Computed values

At the r2SCAN level, gold incorporated on the silver sublattice (AuAg) in Ca4Ag2ZnGa [R-3m, #166] (substitution level 1/8) shows a density of states within about 0.4 eV of the Fermi energy of 0.585 states/eV per atom. According to r2SCAN, neutral antisite nickel on the copper sublattice (NiCu) (site 2 of 2) in Ti2IrNiCu2Al2 [P-4m2, #115] (calculated in a cell of 32 atoms) has a density of states within about 0.4 eV of the Fermi energy of 0.557 states/eV per atom. According to r2SCAN, Ca2Al3Se6 [C2/m] has a density of states within about 0.4 eV of the Fermi energy of 0.353 states/eV per atom, a G_Hill of 26.55 GPa, a Hill-averaged Young's modulus of 68.53 GPa, a Poisson's ratio from the Hill-averaged bulk and shear moduli of 0.290, a polycrystalline longitudinal elastic wave velocity vl of 4.661 km s⁻¹ and a vt (polycrystal) of 2.533 km s⁻¹. At the PBEsol level, a neutral Rb interstitial in RbGaSbH [P3m1] (36-atom cell, from the pure elements) (remark: doubtful: the k-mesh, or the interpolation on it, may be too coarse) shows a defect formation energy of 1.87 eV. According to r²SCAN+rVV10, the CrRh2 (010) surface [Cmcm, #63] (d_slab = 13.7 Å) has a vacuum work function of 5.05 eV. At the v2-sregTM level, AuBi [Fm-3m, #225] shows a density of states within about 0.2 eV of the Fermi energy of 0.491 states/eV per atom and a mean Fermi speed of 12.70 10⁵ m/s. According to PET-OMat-S (machine-learned potential), CdFeGe2O6 [C2/c] has a G_Hill of 37.97 GPa, a Hill-averaged Young's modulus of 101.0 GPa, a maximum zone-centre vibrational frequency of the computational cell of 758.7 1/cm, a Poisson's ratio from the Hill-averaged bulk and shear moduli of 0.330, a polycrystalline longitudinal elastic wave velocity vl of 5.274 km s⁻¹ and a vt (polycrystal) of 2.659 km s⁻¹. At the r2SCAN level, the Hf2ZrC2N (11-20) surface [P3m1, #156] (d_slab = 9.8 Å) shows a vacuum work function of 3.22 eV.